Calculated properties

MgCuGaSn3As6 in P21, element: Sn | r2SCAN+rVV10, calibrated | δIS(¹¹⁹Sn) 1.99 mm/s